* diamond cubic Si in Fd-3m, cubic, defect pair of a substitutional Sb impurity and H at an interstitial site, charge 0, C3v symmetry, local vibrational mode: the highest of 2, mainly a stretch of Si-H: PBEsol at r²SCAN's lattice harmonic vibrational frequency (64-site supercell, single k-point) 1546 cm^-1
* Mo(110) with 0.9 F per nm² on its terrace, etch step *MoF2 + *F → MoF3(g) (the Mo is an adatom, and takes F from the terrace), 1.12 nm² cell: RPBE//r²SCAN+rVV10 (remark: not checked against measurements; the open-shell product is less sure) overall activation energy with desorption included, taken as the largest climb from any state to a later one 3.27 eV
* monoclinic P21/c HfO2 with 12.5% cation-site Yb doping and 3.12% of O sites vacant for charge compensation, stress-free, one quasi-random Hf28Yb4O62 cell: HSE06 on r²SCAN+rVV10 geometries (remark: not checked against measurements; 4f levels left out) computed bandgap (counting any defect levels) 5.21 eV
* bare Ir(111) surface, Cl atom (in Cl3Si; bonded to Si, and to Ir of the surface) of reacted Si2Cl6 (split into Cl2Si (on Ir), Cl3Si (on Ir) and Cl (on Ir)), coverage 0.98 per nm²: RPBE ΔSCF on r²SCAN+rVV10 geometries (remark: its lab check passed, but had no case like this; other products may be lower) binding energy of the Cl 2p3/2 photoemission line (zero at the Fermi level, calibrated using one measured line) 198.84 eV
* one Sc atom on free-standing graphene with a four-atom hole (one C and its three neighbours): rev-vdW-DF2 on r²SCAN+rVV10 geometries (remark: not checked against measurements; a trap on the path costs more to leave; leaving the opening costs more) penetration barrier through the sheet from the landing site 0.09 eV
* cubic SrTiO3 in Pm-3m, cubic, Ni-for-Sr substitution: DD-RSH-CAM (remark: a charge may not be stable; this method missed its lab check) lowest stable charge state -2 e
* Mo(NH3)F6(ad) → Mo(NH3)F5(ad) + F(ad) on β-Mo2N(001) (Mo/N-terminated): optB88-vdW//rev-vdW-DF2 (remark: the same calculation in rev-vdW-DF2 missed its lab check; the program warned about an electronic state) intrinsic activation energy of the surface step, from the adsorbed reactant 0.17 eV
* InGaZnO4 in P2/m, monoclinic, defect pair of an Al-for-Ga substitution and an O self-interstitial, Ga and Zn ordered in rows, charge 0, on the O site with 1 Ga at 1.94 Å and 3 In at 2.21 to 2.23 Å: r²SCAN net Bader charge of one oxygen atom located 0.9 Å from the centre of the defect -0.80 e, net Bader charge of one oxygen atom located 1.8 Å from the centre of the defect -0.70 e, net Bader charge of one oxygen atom located 1.9 Å from the centre of the defect -1.40 e, avg. Bader charge (2 O sites, 2.1 Å from defect center) -1.42 e, net Bader charge of one oxygen atom located 2.8 Å from the centre of the defect -1.41 e, net Bader charge of one indium atom located 3.0 Å from the centre of the defect 1.95 e
* a shorted capacitor of tetragonal (P4mm) BaTiO3 (001) between SrO-ended SrRuO3(001) electrodes, 17 cation planes thick, ending in TiO2, cubic perovskite SrRuO3 strained to fit the film, abrupt single-domain model, with Zr in place of all the outermost cations at its top interface, at the top electrode: spin-polarized r²SCAN+rVV10 on geometries relaxed without spin (remark: the same calculation in r2SCAN+rVV10 missed its lab check; a band edge is near the Fermi level in r2SCAN+rVV10, so carriers may spill into the film; includes any change in the interface's bonding) Φ_n(P away from electrode) − Φ_n(P toward electrode) 0.23 eV
* gas-phase ion-pair formation e⁻ + AlCpCl2 → AlCl2⁻ + Cp⁺ + e⁻: PBE0-D3(BJ)//ωB97X-D3(BJ) (remark: not checked against measurements) thermochemical threshold E_th(0 K) 9.38 eV
* bare Co(0001), reaction Ru(tmm)(CO)3 → C7H5O3Ru* + H* (by C-H scission; Ru(tmm)(CO)3 = tricarbonyl(trimethylenemethane)ruthenium) at a full inhibitor layer of 3-hexyne (bound by hexyne → C6H9* + ½ H2; 3.4 per nm²), less one molecule per cell,, 1.47 nm² cell, gas at 10 Pa: transition-state theory on r²SCAN+rVV10 (remark: not checked against measurements; an unconfirmed saddle; the reference layer relaxed to a lower form; with estimated vibrations) Arrhenius activation energy of the reaction from the adsorbed state at 250 °C 1.04 eV, log10(A / s⁻¹) for the reaction from the adsorbed state at 250 °C 13.1, log10(k/s⁻¹) from the adsorbed state at 250 °C 3.1, log10 of the backward rate constant (s⁻¹) at 250 °C 8.0, log10 γ (γ = reaction probability per collision) at 250 °C -6.0
* gaseous MnBr(CO)4, name: bromotetracarbonylmanganese: B2GP-PLYP-D3(BJ)//ωB97X-D3(BJ) (remark: not checked against measurements) AIE 8.56 eV